In12PdLa4 (Im-3m) / r²SCAN / occupation n_5d per La atom: 2.4 / normalized first moment of the occupied La 5d projected density of states about EF: -2.11 eV / occupation n_4f per La atom: 0.1 / normalized first moment of the occupied La 4f projected density of states about EF: -1.19 eV / occupation n_4d per Pd atom: 9.3 / normalized first moment of the occupied Pd 4d projected density of states about EF: -3.35 eV